Calculated properties

Q: What does r2SCAN+rVV10 give for monoclinic Rb₃Bi₂ScS₆ [C2/m]?
A: The electrons per atom (filled shells, Rb 4p) is 6.0, the band centre from the valence band top (filled shells, Rb 4p) is -10.66 eV, the electrons per atom (filled shells, Bi 6s) is 2.0, the band centre from the valence band top (filled shells, Bi 6s) is -9.63 eV, the electrons per atom (filled shells, Bi 6p) is 2.1 and the electrons per atom (filled shells, Sc 3d) is 1.5.

Q: What does DFT-r2SCAN give for orthorhombic Eu(BF₄)Cl [Pmn2₁]?
A: The electrons per atom (filled shells, Eu 5d) is 0.7, the band centre from the valence band top (filled shells, Eu 5d) is -6.74 eV, the electrons per atom (filled shells, Eu 4f) is 7.0, the band centre from the valence band top (filled shells, Eu 4f) is -0.06 eV, the electrons per atom (filled shells, B 2p) is 0.8 and the band centre from the valence band top (filled shells, B 2p) is -10.95 eV.

Task: estimate the DFT-r2SCAN result for monoclinic Ba₂Ag₂Ga [C2/m].
Answer: electrons per atom (filled shells, Ga 4p) 2.9 and band centre from the Fermi level (filled shells, Ga 4p) -1.49 eV

Q: What does DFT-r2SCAN give for monoclinic CsK₃As₂O₅ [Cm]?
A: The electrons per atom (filled shells, Cs 5p) is 5.9, the band centre from the valence band top (filled shells, Cs 5p) is -7.64 eV, the electrons per atom (filled shells, K 3p) is 6.0, the band centre from the valence band top (filled shells, K 3p) is -12.94 eV, the electrons per atom (filled shells, As 4s) is 1.2 and the band centre from the valence band top (filled shells, As 4s) is -7.26 eV.

Task: estimate the DFT-r2SCAN result for tetragonal K₅O₂Cl [I4/mcm].
Answer: electrons per atom (filled shells, K 3p) 6.0, band centre from the valence band top (filled shells, K 3p) -13.78 eV, electrons per atom (filled shells, O 2p) 5.4, band centre from the valence band top (filled shells, O 2p) -0.39 eV, electrons per atom (filled shells, Cl 3p) 5.8 and band centre from the valence band top (filled shells, Cl 3p) -4.27 eV

Task: estimate the DFT-r2SCAN result for orthorhombic ZrNiRhCu [Pmmm].
Answer: electrons per atom (filled shells, Cu 3d) 9.7 and band centre from the Fermi level (filled shells, Cu 3d) -3.80 eV

Task: estimate the DFT-r2SCAN result for trigonal WNiP₈ [P-31c].
Answer: electrons per atom (filled shells, W 5d) 5.3, band centre from the Fermi level (filled shells, W 5d) -3.05 eV, electrons per atom (filled shells, Ni 3d) 8.7, band centre from the Fermi level (filled shells, Ni 3d) -3.38 eV, electrons per atom (filled shells, P 3p) 3.4 and band centre from the Fermi level (filled shells, P 3p) -5.22 eV

Q: What does DFT-r2SCAN give for hexagonal Au₂InAl₂ [P6₃/mmc]?
A: The electrons per atom (filled shells, Al 3p) is 2.1 and the band centre from the Fermi level (filled shells, Al 3p) is -3.93 eV.

Q: What does DFT-r2SCAN give for V2WCr [P4/mmm]?
A: The electrons per atom (filled shells, V 3d) is 3.9, the band centre from the Fermi level (filled shells, V 3d) is -1.59 eV, the electrons per atom (filled shells, W 5d) is 5.1, the band centre from the Fermi level (filled shells, W 5d) is -2.27 eV, the electrons per atom (filled shells, Cr 3d) is 5.2 and the band centre from the Fermi level (filled shells, Cr 3d) is -1.60 eV.

Q: What does DFT-r2SCAN give for orthorhombic HfTaNb₆ [Amm2]?
A: The electrons per atom (filled shells, Hf 5d) is 2.9, the band centre from the Fermi level (filled shells, Hf 5d) is -1.70 eV, the electrons per atom (filled shells, Ta 5d) is 3.9, the band centre from the Fermi level (filled shells, Ta 5d) is -1.63 eV, the electrons per atom (filled shells, Nb 4d) is 4.3 and the band centre from the Fermi level (filled shells, Nb 4d) is -1.64 eV.

Task: estimate the DFT-r2SCAN result for tetragonal LiPdPSe₄ [I4/mcm].
Answer: electrons per atom (filled shells, Pd 4d) 9.0, band centre from the valence band top (filled shells, Pd 4d) -2.42 eV, electrons per atom (filled shells, P 3p) 2.9, electrons per atom (filled shells, Se 4p) 4.4 and band centre from the valence band top (filled shells, Se 4p) -3.00 eV

Q: What does DFT-r2SCAN give for TiSnF6 [C2/m]?
A: The electrons per atom (filled shells, Ti 3d) is 1.7, the band centre from the valence band top (filled shells, Ti 3d) is -5.08 eV, the electrons per atom (filled shells, Sn 5s) is 1.9, the band centre from the valence band top (filled shells, Sn 5s) is -2.82 eV, the electrons per atom (filled shells, Sn 5p) is 0.6 and the band centre from the valence band top (filled shells, Sn 5p) is -4.98 eV.

Task: estimate the r2SCAN+rVV10 result for monoclinic MnZrTe₃ [P2₁/m].
Answer: electrons per atom (filled shells, Te 5p) 4.6 and band centre from the valence band top (filled shells, Te 5p) -3.01 eV

Task: estimate the DFT-r2SCAN result for Ag14GaSn [Amm2].
Answer: electrons per atom (filled shells, Ag 4d) 9.9, band centre from the Fermi level (filled shells, Ag 4d) -4.85 eV, electrons per atom (filled shells, Ga 4s) 1.5, band centre from the Fermi level (filled shells, Ga 4s) -6.12 eV, electrons per atom (filled shells, Ga 4p) 2.5 and band centre from the Fermi level (filled shells, Ga 4p) -3.49 eV

Task: estimate the r2SCAN+rVV10 result for monoclinic RbRaAsS₄ [P2₁/m].
Answer: electrons per atom (filled shells, Rb 4p) 6.0, band centre from the valence band top (filled shells, Rb 4p) -9.96 eV, electrons per atom (filled shells, As 4s) 1.4, band centre from the valence band top (filled shells, As 4s) -12.78 eV, electrons per atom (filled shells, As 4p) 2.8 and electrons per atom (filled shells, S 3p) 4.8

Q: What does r2SCAN+U+rVV10 give for monoclinic K₂Co(C₂O₄)₂·6H₂O [P2₁/c]?
A: The electrons per atom (filled shells, C 2p) is 1.9, the band centre from the valence band top (filled shells, C 2p) is -6.80 eV, the electrons per atom (filled shells, O 2p) is 4.9 and the band centre from the valence band top (filled shells, O 2p) is -3.96 eV.

Q: What does DFT-r2SCAN give for Zr3AsN [Cmcm]?
A: The electrons per atom (filled shells, N 2p) is 4.1 and the band centre from the Fermi level (filled shells, N 2p) is -5.01 eV.

Q: What does r2SCAN+rVV10 give for PtCOCl2 [P42/m]?
A: The electrons per atom (filled shells, Pt 5d) is 8.4, the band centre from the valence band top (filled shells, Pt 5d) is -3.47 eV, the electrons per atom (filled shells, C 2p) is 2.1, the band centre from the valence band top (filled shells, C 2p) is -7.57 eV, the electrons per atom (filled shells, O 2p) is 4.4 and the band centre from the valence band top (filled shells, O 2p) is -7.36 eV.

Q: What does DFT-r2SCAN give for orthorhombic NiRh₃As₂ [Ibam]?
A: The electrons per atom (filled shells, As 4p) is 3.4 and the band centre from the Fermi level (filled shells, As 4p) is -5.24 eV.

Q: What does r2SCAN+rVV10 give for rhombohedral RbCeTe₂ [R-3m]?
A: The electrons per atom (filled shells, Rb 4p) is 6.0, the band centre from the valence band top (filled shells, Rb 4p) is -11.55 eV, the electrons per atom (filled shells, Ce 5d) is 1.8, the electrons per atom (filled shells, Ce 4f) is 1.2, the band centre from the valence band top (filled shells, Ce 4f) is -0.16 eV and the electrons per atom (filled shells, Te 5s) is 1.7.

Task: estimate the DFT-r2SCAN result for YRuB [P-6m2].
Answer: electrons per atom (filled shells, Y 4d) 1.8, band centre from the Fermi level (filled shells, Y 4d) -2.71 eV, electrons per atom (filled shells, Ru 4d) 7.4, band centre from the Fermi level (filled shells, Ru 4d) -2.73 eV, electrons per atom (filled shells, B 2p) 2.4 and band centre from the Fermi level (filled shells, B 2p) -3.37 eV

Task: estimate the DFT-r2SCAN result for hexagonal Nb₅ZnSn₃ [P6₃/mcm].
Answer: electrons per atom (filled shells, Sn 5p) 2.8 and band centre from the Fermi level (filled shells, Sn 5p) -3.45 eV

Task: estimate the DFT-r2SCAN result for triclinic Ca₂InS₄ [P-1].
Answer: electrons per atom (filled shells, In 5s) 0.9, band centre from the valence band top (filled shells, In 5s) -6.52 eV, electrons per atom (filled shells, In 5p) 1.5, electrons per atom (filled shells, S 3p) 5.0 and band centre from the valence band top (filled shells, S 3p) -2.29 eV

Task: estimate the DFT-r2SCAN result for hexagonal HfFe₆Ge₆ [P6/mmm].
Answer: electrons per atom (filled shells, Hf 5d) 3.4, band centre from the Fermi level (filled shells, Hf 5d) -2.88 eV, electrons per atom (filled shells, Fe 3d) 6.8, band centre from the Fermi level (filled shells, Fe 3d) -2.93 eV, electrons per atom (filled shells, Ge 4s) 1.4 and band centre from the Fermi level (filled shells, Ge 4s) -9.38 eV